Formula; Space group; System; Method; Remark; Result
CuInMgY; F-43m; lattice fixed to that of MgYAgCu; PBEsol; -; "electron-phonon coupling constant λ 0.348; electrons' mean free path at 300 K 9.395 nm"
Be3SeTe3Zn; Pm; under biaxial strain of +2% in the (100) plane; HSE06; -; volume 23.3 Å³/atom
As3CuPb2; Cc; -; PET-MAD-S 1.6 (machine-learned potential); without LO-TO splitting; highest zone-center phonon frequency 241 cm-1
TiVW2N4; Pmm2; -; r2SCAN; -; "density 11.25 g/cm³; mean distance to the nearest neighbour 2.124 Å; lattice constant a 2.774 Å; lattice constant b 2.841 Å; lattice constant c 9.790 Å; mean distance from the V site to its 6 nearest neighbours 2.129 Å"